DFT results

1. reduced-density amorphous InGaZnO4 (ρ = 5.24 g cm⁻³), O atom (bonded to 3 Ga; 2.84 Å from the defect) at interstitial H (charge -1; as H on metal; nearest metals Ga at 1.6 Å, Zn at 1.7 Å, In at 3.3 Å, Ga at 3.4 Å and In at 3.4 Å): LAK on r2SCAN geometries (remark: such values missed their lab check; a learned potential made the glass; usually not the lowest form at this charge) C_Q (e²qQ/h) of ¹⁷O 4.90 MHz